1. Pt2Si [I4/mmm], 0.2 at.% excess Si: r²SCAN + transition-state theory with r²SCAN vibrations (remark: this method missed its lab check on diffusion in compounds; a lower path may exist) activation energy for net-transport (non-tracer) diffusion of Pt along the c axis at 300 °C 1.09 eV, base-10 logarithm of the net-transport diffusion coefficient of platinum along [001], as distinct from its tracer value, in cm²/s at 100 °C -19.7, base-10 logarithm of the net-transport diffusion coefficient of platinum along [001], as distinct from its tracer value, in cm²/s at 300 °C -14.5, base-10 logarithm of the net-transport diffusion coefficient of platinum along [001], as distinct from its tracer value, in cm²/s at 400 °C -13.1, pre-exponential factor of the net-transport (non-tracer) diffusion coefficient of Pt along the c axis 1e-05 cm²/s, ΔV* for Pt diffusion ∥ c (net transport, not tracer) 0.40 atomic volumes
2. cubic PtAl [P213], 0.2 at.% excess Pt: RPBE + transition-state theory with r²SCAN vibrations (remark: the same calculation in r2SCAN missed its lab check on diffusion in compounds; a lower path may exist) Ea of the net-transport (non-tracer) diffusivity of Pt at 300 °C 1.65 eV, log10 D_Pt (cm²/s) at 100 °C, net transport, not tracer -26.9, log10 D_Pt (cm²/s) at 300 °C, net transport, not tracer -19.2, log10 D_Pt (cm²/s) at 400 °C, net transport, not tracer -17.0